First-principles data

KAg2SbTe4 (1 0 0) [I-42m, No. 121], t_film = 14.6 Å; RPBE; E_vac − E_VBM: 3.85 eV
CaCuP (11-20) [P63/mmc, No. 194], t_film = 4.0 Å; r²SCAN; E_vac − E_VBM: 3.86 eV
RbCl (1 1 0) [Pm-3m, No. 221], t_film = 16.5 Å; LAK; E_vac − E_VBM: 5.87 eV
ordered Mg0.5Cd0.5S (11-20) [P3m1, No. 156], t_film = 6.1 Å; GGA-PBE; E_vac − E_VBM: 6.27 eV
AgGaAsBr (0 1 0) [Cc, No. 9], t_film = 12.5 Å; GGA-PBEsol; E_vac − E_VBM: 4.85 eV
AgBP2S6 [C2, No. 5], two-dimensional structure, 1 monolayer; PW91; E_vac − E_VBM: 5.58 eV
ScAlSb2 (11-20) [R3m, No. 160], t_film = 6.7 Å; SCAN (remark: doubtful: the cell's symmetry or starting geometry may have kept it from a lower structure); E_vac − E_VBM: 4.88 eV
PbGeS2, two-dimensional structure; r²SCAN; E_vac − E_VBM: 4.62 eV
Ge2SiC3 (0 1 0) [Cm, No. 8], t_film = 9.6 Å; HSE; E_vac − E_VBM: 4.94 eV
periclase (MgO), (0 0 1) surface, t_film = 6.3 Å; HSE06@PBE; E_vac − E_VBM: 6.50 eV [observed: MgO (Fm-3m): ionisation energy 6.7 eV (MIES)]
Mo3SSe4Te [Cm, No. 8], two-dimensional structure, thickness of 2 layers; DFT-LDA (remark: doubtful); E_vac − E_VBM: 5.62 eV
CaSiGe (11-20) [R3m, No. 160], t_film = 9.7 Å; DFT-LDA; E_vac − E_VBM: 3.43 eV
RbAuBr3 [C2/m], (010) surface, 11.2 Å film; PBEsol+D3; E_vac − E_VBM: 6.13 eV
SnGe4STe4 (11-20) [R3m, No. 160], t_film = 4.2 Å; WC; E_vac − E_VBM: 4.64 eV
Y2Te2S, two-dimensional structure; rSCAN; E_vac − E_VBM: 6.05 eV
ordered GaP0.8As0.2 (0 1 0) [Cm, No. 8], t_film = 5.9 Å; PBE0@PBE; E_vac − E_VBM: 6.07 eV
ordered Sn0.25Ge0.75 (11-20) [R3m, No. 160], 6.3 Å thick hydrogen-passivated film; r2SCAN+rVV10; E_vac − E_VBM: 4.73 eV
rock-salt PbTe (0 0 1) [Fm-3m, No. 225], t_film = 19.3 Å; DFT-LDA; E_vac − E_VBM: 4.93 eV [observed: PbTe (Fm-3m): ionisation energy 5 eV (photoemission threshold)]
MgHfTiO5 (1 0 0) [C2/m, No. 12], t_film = 10.0 Å; HSEsol; E_vac − E_VBM: 8.46 eV
CdCl2 [R-3m, No. 166], two-dimensional structure, 1 monolayer; PBE+D3(BJ); E_vac − E_VBM: 7.98 eV
SnO2 [P3221], (0001) surface, 10.4 Å film; SCAN; E_vac − E_VBM: 7.68 eV [observed: SnO2 (P42/mnm): ionisation energy 7.9 eV]
SnBiSbTe4 [R3m, No. 160], two-dimensional structure, 1 monolayer; r2SCAN+rVV10 (remark: doubtful); E_vac − E_VBM: 5.16 eV
ordered Mg0.5Zn0.5O (11-20) [P3m1, No. 156], t_film = 6.5 Å; GGA-PBEsol; E_vac − E_VBM: 5.81 eV
ZrSnS4 [P2/m, No. 10], two-dimensional structure, thickness of 3 layers; PBE+D3(BJ); E_vac − E_VBM: 6.54 eV